vdW-DF gives a neutral V_P center in cubic Ir1 P1 Sr1 [P2_13] (periodic cell with 24 atoms) a D(E) averaged from about 0.4 eV below to about 0.4 eV above EF of 0.420 states/eV per atom.